Computed values

unsupported (-101) nanosheet comprising 7 cationic layers of m-HfO2 (P21/c), clean surface
functional: HSE06 on r2SCAN+rVV10 geometries
remark: not checked against measurements; the k-mesh can miss a band edge
IP (average of both sides): 7.62 eV
EA (average of both surfaces): 1.98 eV
computed Eg (counting any surface states): 5.64 eV

a free-standing (112) film of 8 cation layers cut from tetragonal (P42/nmc) ZrO2, indexed on a 3.6 × 3.6 × 5.2 Å cell, with 1 H2O taken up on each face per 37 Å² cell
functional: r2SCAN+rVV10
remark: not checked against measurements; it may have no barrier to the lower form; sensitive to the arrangement of H; only metastable; the k-mesh can miss a band edge
IP (average of both sides): 7.29 eV
EA (average of both surfaces): 2.83 eV
computed Eg (counting any surface states): 4.46 eV

Pca2_1 Hf0.5Zr0.5O2 (101) slab in vacuum (8 cation layers), polar axis c, Hf and Zr in alternate planes, at -3% biaxial strain, bare, faces named by its polarization as cut
functional: HSE06 on r2SCAN+rVV10 geometries
remark: not checked against measurements; the film left that phase as it relaxed, and what it became depends on the search; the k-mesh can miss a band edge
ionisation energy of the positively polarised face: 6.83 eV
ionisation potential at the negatively polarised face: 7.04 eV
electron affinity χ of the positively poled surface: 2.26 eV
electron affinity (EA) on the face with negative polarisation charge: 2.46 eV
computed Eg (counting any surface states): 4.58 eV